{"formula": "O on 2 ML Cu/Ni(111) under +6% strain", "xc": "the mean of r²SCAN and BEEF-vdW", "Ead of O at 1/4 ML coverage [eV]": -1.77, "adsorption energy E_ads of the O added between 1/4 and 1/2 ML [eV]": -0.5, "differential adsorption energy of oxygen on going from 1/2 to 1 monolayer [eV]": 0.94, "Δφ(θ = 1/4 ML) [eV]": 0.95, "perpendicular O vibrational frequency at 1/4 ML [cm⁻¹]": 429, "energy of surface–subsurface layer interchange in the presence of chemisorbed O [eV/atom]": 0.00}